## CuPt-ordered Ga0.5Al0.5As (11-20) surface, 4.1 Å thin film
DFT-LDA results
ionization potential: 5.64 eV

## ordered Cd0.5Hg0.5Te (11-20) surface (P3m1, trigonal), 9.2 Å thin film
DFT (PBEsol) results
ionization potential: 5.21 eV

## lithium hydroxide (LiOH) (P4/nmm, tetragonal), 2D sheet, 1 monolayer
DFT-LDA results
ionization potential: 5.28 eV

## ordered YSc0.5Ga0.5N2 (11-20) surface (R3m, rhombohedral), 6.6 Å thin film
DFT (PBEsol) results
ionization potential: 3.40 eV

## wurtzite indium antimonide (11-20) surface, 9.4 Å thin film
DFT (PBE) results
ionization potential: 4.76 eV
expt.: InSb (F-43m): ionisation energy = 4.8 eV (sum of gap and electron affinity)

## ordered In0.5Ga0.5N (010) surface (Cm, monoclinic), 6.7 Å thin film
r2SCAN+D3(BJ)-ATM results
ionization potential: 5.67 eV

## aluminum arsenide (AlAs), thin film exposing the (10-10) face, roughly 14 angstroms thick
DFT (PBEsol) results
ionization potential: 5.35 eV

## ScCuTe2 (11-20) surface (P3m1, trigonal), 4.2 Å thin film
RPBE results
ionization potential: 4.91 eV

## InGaAlAs3 (11-20) surface (P3m1, trigonal), 8.3 Å thin film
DFT (PBE) results
ionization potential: 5.08 eV

## MoSeTe (Pnma, orthorhombic), 2D sheet, 2-layer-thick film
DFT-LDA results
ionization potential: 5.19 eV

## monoclinic sodium hydroxide (010) surface, 15.2 Å thin film
PBE+D3 results
ionization potential: 3.82 eV

## α-cristobalite GeO2 (P41212), (001) surface, 9.1 Å film
DFT (PBEsol) results
ionization potential: 8.13 eV

## Sc2TaNbO8 (Immm), (001) surface, 3.4 Å film
DFT (PBEsol) results
ionization potential: 6.43 eV

## cubic BaF2 (Fm-3m), (111) surface, 3.6 Å film
hybrid DFT (HSE06) results
ionization potential: 8.58 eV

## palladium thiophosphate (Pd3P2S8) (P-3m1, trigonal), 2D sheet, 3-layer-thick film
DFT (r2SCAN) results
ionization potential: 6.50 eV

## Rb2SnO2 (100) surface (P212121, orthorhombic), 8.8 Å thin film
DFT (PBE) results
ionization potential: 2.59 eV

## Hg2ZnTe3 (Imm2), (010) surface, 6.9 Å film
hybrid DFT (HSE06) results
ionization potential: 5.47 eV

## KYS2 (11-20) surface (R-3m, rhombohedral), 8.1 Å thin film
r2SCAN+D3(BJ) results
ionization potential: 4.90 eV

## ordered Sn0.25Si0.25Ge0.5 (11-20) surface (R3m, rhombohedral), 6.2 Å slab, dangling bonds saturated with H
DFT (PBEsol) results
ionization potential: 4.67 eV

## cadmium stannate (Cd2SnO4), thin film exposing the (010) face, roughly 10 angstroms thick
HSE06@PBE results
ionization potential: 7.13 eV

## Ta2O5 (Cmmm), (010) surface, 19.7 Å film
HSE06@PBE results
ionization potential: 6.85 eV

## ordered Sn0.5Ge0.5O2 (010) surface (P21/c, monoclinic), 4.6 Å thin film
HSE03 results
ionization potential: 9.22 eV

## zirconium silicate (ZrSiO4) (I41/amd, tetragonal), (110) surface, 9.4 Å thin film
DFT (PBE) results
ionization potential: 7.77 eV

## SrSbSe2F (P4/nmm, tetragonal), 2D sheet, 1 monolayer
r2SCAN+D3(BJ) results
ionization potential: 4.89 eV